Computed values

Task: estimate the HSE06 result for Cl substituting for S (site 3 of 4) in CsIn5S8 (C2/m) (12.5% Cl).
Answer: computed max. energy gap near EF 1.808 eV and computed HOMO-LUMO gap 0.000 eV

Q: What does PBEsol give for tetragonal BaRhGe₃ (I4mm, No. 107)?
A: The volume per atom is 20.6 Å³ per atom.

Task: estimate the HSE06 result for a Sc-on-Hf substitution (15-fold site) in hexagonal Hf₅Si₃ (P6₃/mcm, No. 193) (with 10% scandium).
Answer: DOS within ~0.4 eV of EF 0.361 states/eV per atom

Task: estimate the LDA result for the (11-20) surface of AgAl7 (R-3m) (7.2 Å film).
Answer: DOS within ~0.2 eV of EF 0.387 states/eV per atom

Q: What does r2SCAN give for the (110) face of tetragonal RhCo₃ (P4/mmm, No. 123) (7.2 Å thick layer) (remark: doubtful: it includes the strain energy of another functional's geometry)?
A: The surface energy is 2.27 J m-2.

Task: estimate the optPBE-vdW result for a C-on-N substitution (next to 6 Ta) in hexagonal Ta₂VN₃ (P6̄m2, No. 187) (substituted fraction x = 1/12).
Answer: DOS within ~0.4 eV of EF 0.278 states/eV per atom

Q: What does rev-vdW-DF2 give for a neutral W vacancy (next to 6 Se) in hexagonal TaW₃Se₆Te₂ (P6̄m2, No. 187) (36-site supercell)?
A: The DOS within ~0.4 eV of EF is 0.552 states/eV per atom.

Q: What does OFR2 give for orthorhombic CaCu₂O₃ (Pmmn, No. 59)?
A: The DOS within ~0.4 eV of EF is 0.285 states/eV per atom.

Q: What does PBEsol give for orthorhombic Ag₄InSnSb₂ (Pmm2, No. 25)?
A: The unit-cell parameter a is 4.154 Å, the cell length b is 4.160 Å, the length of lattice vector c is 10.08 Å, the theoretical density is 8.660 g/cm3, the ⟨dNN⟩ is 2.944 Å and the mean In–neighbor distance (12 nearest neighbors) is 3.391 Å.

Task: estimate the HSE06 result for a neutral S vacancy (site 7 of 7) in MgZn7S7Se (P3m1) (48-atom cell, from the pure elements) (remark: doubtful: it includes the strain energy of another functional's geometry).
Answer: defect formation energy 4.01 eV

Q: What does PBEsol give for Zn2Ge2P3Sb (C2)?
A: The bulk modulus is 73 GPa.

Q: What does PBEsol give for the (110) surface of CrB-type HfAl (Cmcm) (9.3 Å film)?
A: The surface energy is 2.29 J m-2.

Task: estimate the r²SCAN+D3(BJ) result for Cu substituting for Sc (site 2 of 3) in B-type Sc2O3 (C2/m) (1 in 12).
Answer: energy of substitution 8.77 eV

Task: estimate the PBEsol result for Zn substituting for Ir (site 2 of 3) in Ir3Co4Pt (P4mm) (8.33% Zn).
Answer: unit-cell parameter a 2.639 Å, length of lattice vector c 14.21 Å, ⟨dNN⟩ (dopant site, 12-fold coordination) 2.669 Å and per-atom volume change ΔV/V0 -0.319 %

Q: What does optB88-vdW give for triclinic CrCo₃Te₄Br₄ (P1, No. 1) (remark: doubtful: it includes the strain energy of another functional's geometry)?
A: The mixing enthalpy with respect to C2/m CoTeBr and C2/m CrTeBr is 17.30 meV per atom.

Task: estimate the HSE06 result for the (100) surface of InSnBi (I4mm) (5.4 Å film) (remark: doubtful).
Answer: electron work function 3.82 eV